Calculated properties

- K₂S₃ (space group Cmc2₁, No. 36): r2SCAN + spin-orbit coupling undoped carriers of each sign (900 K) 1.9e+16 per cm³
- Bi₂MoO₆ (space group Cmce, No. 64): HSE06 + spin-orbit coupling undoped carriers of each sign (600 K) 1.3e+16 per cm³, undoped carriers of each sign (900 K) 5.8e+17 per cm³
- Sc₃SnB (space group Pm-3m, No. 221): r2SCAN + spin-orbit coupling (remark: The undoped crystal's own electrons and holes change the coefficient by 10 μV/K or more up to 10²¹ per cm³ at 300 K, up to 10²¹ at 600 K and up to 10²¹ at 900 K, and the second set's often at heavier doping and lower temperature too. Those values hang on the overlap, and on giving electrons and holes the same relaxation time. r2SCAN can close a real gap. HSE06 gives these bands no gap) undoped carriers of each sign (300 K) 3.1e+20 per cm³, undoped carriers of each sign (600 K) 4.7e+20 per cm³, undoped carriers of each sign (900 K) 6.7e+20 per cm³
- BeCdGe₂P₄ (space group I-4, No. 82): HSE06 + spin-orbit coupling undoped carriers of each sign (900 K) 2e+15 per cm³